Calculated properties

LDA (VWN) gives Nb5Ta [F-43m] (remark: doubtful: it includes the strain energy of another functional's geometry) a mixing enthalpy (reference states: Nb and Ta, both in space group Fd-3m) of -14.10 meV/atom.